Calculated properties

We ran optB88-vdW//rev-vdW-DF2 on the reaction Pt(CH3)2(cod)(g) + SiH4(g) → PtSi(s) + 5 C2H2(g) + 6 H2(g) (cod: 1,5-cyclooctadiene) (remark: this method missed its lab check, putting depositions too far uphill) and found that its ΔE_elec of reaction is 10.92 eV, its ΔrG at 200 °C, pi = 1 bar for every gas is 3.37 eV, its ΔrG at 300 °C, pi = 1 bar for every gas is 2.08 eV and its ΔrG at 400 °C, pi = 1 bar for every gas is 0.76 eV. We ran r²SCAN + Landauer transport on Al at the Σ5 (310)[001] symmetric tilt grain boundary in bcc Mo (substituting for Mo, 6.37 solute atoms per nm²) (remark: this method missed its lab check on pure metals' clean boundaries; the solute changed the boundary's structure; may not be converged) and found that its solute contribution to the specific grain boundary resistance is 0.944 fΩ m², its Sharvin-corrected specific resistance is 1.61 fΩ m², its mean electron reflectance is 66.4 % and its ballistic Landauer conductance per unit area is 0.4122 ×10¹⁵ S/m². We ran r²SCAN-D4//ωB97X-D3(BJ) on the gas-phase reaction e + Ru(C2H4)(CO)3 → C2H4⁺ + Ru(CO)3 + 2e (remark: not checked against measurements) and found that its minimum energy thermochemically required for the reaction at 0 K is 11.77 eV. When the ion-pair process e⁻ + CuCl(PH3) → [CuCl]⁻ + [PH3]⁺ + e⁻ (gas phase) is calculated with B2GP-PLYP-D3(BJ)//ωB97X-D3(BJ) (remark: not checked against measurements), the minimum energy thermochemically required for the reaction at 0 K is 10.23 eV. We ran ωB97X-D3(BJ) on gaseous GaCl2(StBu)⁻ (doublet, anion of: (tert-butanethiolato)dichlorogallium) and found that its maximum Hirshfeld atomic spin population for Cl is 0.10 and its Hirshfeld spin population on the tert-butanethiolato ligand is 0.17. When wurtzite AlN with Zn on 8.33% of the cation sites and Hf on 8.33% of the cation sites ((0001) film at 0% biaxial strain, one quasi-random Al40Zn4Hf4N48 cell) is calculated with HSE06 on r²SCAN+rVV10 geometries (remark: this method missed its lab check), the calculated band gap (counting any defect levels) is 3.73 eV. When the complexation reaction [Ga(H2O)6]³⁺ + C2H7NO = [Ga(C2H7NO)(H2O)4]³⁺ + 2 H2O in water (ligand, in any protonation state: ethanolamine) is calculated with ωB97M-V/SMD//B3LYP-D4 with 12 explicit outer waters (remark: this method missed its lab check; the method's mean absolute error on like measurements is 1.8 log units), the binding constant expressed as log10 K at 25 °C is 7.5 and the standard Gibbs free energy of reaction at 25 °C is -43.1 kJ mol⁻¹. We ran GGA-PBEsol on Ir_6 cluster on β-Si3N4(10-10) with 4.5 NH2 and 4.5 NH groups per nm² (unreacted with the surface) (remark: the same calculation in r2SCAN+rVV10 missed its lab check; may include a change of the surface itself; an atom lies within the surface; the flat form isn't level) and found that its energy of the heaped or upright form less the flat-lying form is -0.82 eV. We ran harmonic transition-state theory on optB88-vdW//rev-vdW-DF2 on Ni(CH2CHCH)* dissociation to Ni* + CH2CHCH* over Si-terminated NiSi2(111) (remark: the same calculation in rev-vdW-DF2 missed its lab check on barriers; the saddle is mainly another motion than the bond's breaking) and found that its decadic logarithm of the forward rate coefficient in s⁻¹ at 200 °C is 5.9, its decadic logarithm of the forward rate coefficient in s⁻¹ at 300 °C is 7.1, its decadic logarithm of the forward rate coefficient in s⁻¹ at 400 °C is 8.0 and its log10 of the reverse reaction rate per site in s⁻¹ at unit coverages and 300 °C is 2.9. We ran DFT-LDA on wurtzite Al0.67Sc0.33N with La on 8.33% of the cation sites ((0001) film at -1% biaxial strain, one quasi-random Al28Sc16La4N48 cell) (remark: not checked against measurements) and found that its ε⊥^S (static, E ⊥ c) is 11.76 and its static dielectric constant parallel to c at constant strain, ε∥^S is 15.47. When a complex of substitutional Li on the Zn site and substitutional Sn on the Ga site in indium gallium zinc oxide (InGaZnO4) in P2/m, no. 10 (with its cations ordered, in its lowest form at each charge) is calculated with DD-r²SCAN (remark: the supercell may bias an open shell's anisotropy; not checked against measurements), the lowest diagonal component of the elastic dipole tensor in its principal axes, for charge state +1 and a Fermi level at the valence band edge (positive if it swells the crystal) is 8.0 eV, the middle eigenvalue of the elastic dipole tensor, charge state +1, EF at the valence band maximum (positive for lattice expansion) is 8.4 eV and the highest elastic dipole principal value for the defect with charge +1, Fermi level at the top of the valence band (expansion positive) is 11.8 eV. We ran vdW-DF2 on SiMe3Cl adsorbed on Ir(111), with a quarter layer of O in fcc hollows (2×2) (coverage 0.98 per nm², reacted: split into SiC3H9 (on O) and Cl (on Ir), 1 Si-Cl bond opened) (remark: not checked against measurements; other products may be lower) and found that its adsorption energy of the reacted state relative to the gas-phase molecule (negative if exothermic) is -1.05 eV. When a free-standing (111) film of 5 cation layers cut from cubic P-43m ZrO2 (at +3% biaxial strain, bare, held to its symmetry) is calculated with one-shot HSE06 on r²SCAN+rVV10 orbitals and geometries (remark: not checked against measurements), the parent-crystal energy at the film's strain, referenced to the bulk monoclinic P21/c phase at zero strain is 181.0 meV per cation. When the gas-phase dissociative ionization e⁻ + MgEt(OH) → MgEt⁺ + OH + 2 e⁻ is calculated with r²SCAN-D4//ωB97X-D3(BJ) (remark: not checked against measurements), the minimum energy thermochemically required for the reaction at 0 K is 11.04 eV. We ran ωB97X-D3(BJ) on gaseous Ti(SiH3)Cl3 and found that its dipole moment μ is 0.35 D. We ran TASK on a Si dangling bond bonded to two O atoms and one Si atom near the interface between SiO2 and Si(111) (1.4 Å into the amorphous SiO2 from interface 1) (remark: one site in one model; one charge is only metastable; the same calculation in HSE06 missed its lab check) and found that its trap energy ET − EV for the 0/-1 transition, referenced to the Si valence band is 1.55 eV. When the dissociation step *Ti(NH)I → *TiI + *NH on the (100) facet of TiN terminated by both N and Ti is calculated with rev-vdW-DF2 (remark: this method puts whole depositions too far uphill), the ΔrE for separately adsorbed species is 2.45 eV. We ran r²SCAN+rVV10 on a single Co atom adsorbed on Pt(111) (unreacted with the surface) (remark: this method missed its lab check; includes a change of the slab's own moment; the program warned about an electronic state) and found that its binding energy relative to the free atom (positive = bound) is 4.15 eV. We ran r2SCAN meta-GGA on substitutional Cu on the N site in niobium(III) nitride (NbN) in P-6m2, no. 187 and found that its net Bader charge of copper is -0.78 e, its atomic magnetic moment of copper is 0.21 μB, its V_rel is 10.2 Å^3, its d_min(Cu-Nb) is 2.33 Å and its d_min(Cu-N) is 2.91 Å. When gaseous LaI2 (name: lanthanum diiodide) is calculated with binary-encounter-Bethe (BEB) theory on Hartree-Fock orbitals with an ωB97M-V threshold (remark: not checked against measurements; Hartree-Fock's electronic state may differ from DFT's), the peak total electron-impact ionisation cross-section is 17.5 Å² and the electron kinetic energy at the ionisation cross-section peak (E_peak) is 50 eV. We ran r²SCAN+rVV10 on the reaction EtOH → OEt* + H* (by O-H scission; EtOH = ethanol) on bare Ru(0001) slab (1.01 nm² cell) and found that its dTS(O–H) of the bond cleaved in the reaction is 1.42 Å and its lower bound on the magnitude of the imaginary vibrational frequency at the transition state is 1228 cm^-1. We ran r²SCAN+rVV10//rev-vdW-DF2 on the reaction Al(CH3CH(CH3)O)I2* → Al(CH3CH(CH3)O)I* + I* on Al-terminated γ-TiAl(110) (remark: this method puts whole depositions too far uphill; the slab's lower magnetic state isn't used) and found that its ΔrE for separately adsorbed species is 0.19 eV. When Al_W at a ⟨100⟩-type edge dislocation in wolfram (W) in Im-3m, no. 229 (Burgers vector ⟨100⟩, line along ⟨011⟩, glide plane (011), one defect per 8.9 Å of line) is calculated with GGA-PBEsol (remark: the same calculation in r2SCAN missed its lab check), the defect–dislocation binding energy, positive for attraction is 1.25 eV. When Al self-interstitial diffusion along the Σ5(310)[001] symmetric tilt grain boundary of CsCl-type NiAl is calculated with GGA-PBEsol (remark: not checked against measurements; a path might leave an antisite behind; may depend on the cell's width), the migration activation energy Ea,m parallel to [1-30] is 2.58 eV.